DFT results

[PET-OMat-S (machine-learned potential)] Hf2MoN3 (space group Immm, #71): formation energy per atom = -1.32 eV per atom
[r²SCAN] In2Ga3AlP6 (space group P3m1): formation energy per atom = -0.47 eV per atom
[r²SCAN] Mn3FeAu2C2 (space group Pm, #6): formation energy per atom = -0.06 eV per atom
[r2SCAN+SOC] NbRuRhPt (space group Pmmm): formation energy per atom = -0.55 eV per atom
[PBEsol] CsCu4P3 (space group R-3m, #166): formation energy per atom = -0.13 eV per atom
[r2SCAN+rVV10] ordered CuGaS1.5Se0.5 (space group Cm, #8): formation energy per atom = -0.54 eV per atom
[optB88-vdW] HfSe2 (hafnium diselenide) (space group Pbca, #61) (remark: doubtful: it includes the strain energy of another functional's geometry): formation energy per atom = -1.23 eV per atom
[r2SCAN+SOC] ZrPtS2Se2 (space group P-3m1, #164) (remark: doubtful: it includes the strain energy of another functional's geometry): formation energy per atom = -1.13 eV per atom
[SCAN] ZrCrN (space group P4/nmm): formation energy per atom = -1.23 eV per atom
[PBEsol] LiN3 (lithium azide) (space group I4/mcm, #140): formation energy per atom = -0.10 eV per atom [measured: LiN3 (C2/m): formation enthalpy = 10.8 kJ/mol (298 K)]
[HSE06] Sr2ZnO3 (space group Immm, #71): formation energy per atom = -2.20 eV per atom
[HSE06] TaAsS (space group P21/c, #14): formation energy per atom = -0.56 eV per atom
[r2SCAN+SOC] ordered SnS0.5Se0.25Te0.25 (space group C2/m, #12) (remark: doubtful: it includes the strain energy of another functional's geometry): formation energy per atom = -0.34 eV per atom
[LDA] Rb2KAu3Bi2 (space group R-3m, #166) (remark: doubtful: it includes the strain energy of another functional's geometry): formation energy per atom = -0.31 eV per atom
[r2SCAN+D3(BJ)] BNbO4 (space group F-43m, #216): formation energy per atom = -2.61 eV per atom
[TM] Y2Si3 (space group Fdd2) (remark: doubtful: it includes the strain energy of another functional's geometry): formation energy per atom = -0.78 eV per atom
[HSE06] Fe2Rh (space group Fd-3m, #227) (remark: doubtful): formation energy per atom = -0.09 eV per atom
[PET-OMat-S (machine-learned potential)] PbS2 (space group Pnnm): formation energy per atom = -0.28 eV per atom
[HSE06] In5AlN6 (space group P3m1, #156): formation energy per atom = -0.12 eV per atom
[LDA] hexagonal magnesium boron nitride: formation energy per atom = -1.08 eV per atom
[RPA@r2SCAN] Al2RuPd (space group Fm-3m, #225): formation energy per atom = -0.81 eV per atom
[PET-MAD-S 1.6 (machine-learned potential)] AgBa2TlI6 (space group R3, #146): formation energy per atom = -1.56 eV per atom
[LAK] Ti3Cu (space group Fm-3m, #225) (remark: doubtful: the cells may be in different spin or electronic states, so their differences needn't come from the stated change): formation energy per atom = 0.03 eV per atom
[PET-MAD-S 1.6+D3(BJ) (machine-learned potential)] K5H4Br (space group Immm, #71): formation energy per atom = -0.66 eV per atom
[optPBE-vdW] GaAl2BN4 (space group Pm, #6): formation energy per atom = -1.06 eV per atom
[HSE06] Nb4Mo3Pt (space group Pmmm, #47): formation energy per atom = -0.29 eV per atom
[r²SCAN] InAl3N3As (space group R3m, #160): formation energy per atom = -0.66 eV per atom
[BLYP] Mg6LaHf (space group P4/mmm, #123): formation energy per atom = 0.03 eV per atom
[r2SCAN+rVV10] Pb3Sn2S5 (space group Immm, #71) (remark: doubtful: it includes the strain energy of another functional's geometry): formation energy per atom = -0.62 eV per atom
[PET-MAD-S 1.6 (machine-learned potential)] Ga3PAsSb (space group P3m1, #156): formation energy per atom = -0.35 eV per atom
[PBEsol] Ag5Ge (space group C2/m, #12): formation energy per atom = 0.04 eV per atom
[PET-OMAD-S+D3(BJ) (machine-learned potential)] Re2MoS5Se (space group Cm, #8): formation energy per atom = -0.66 eV per atom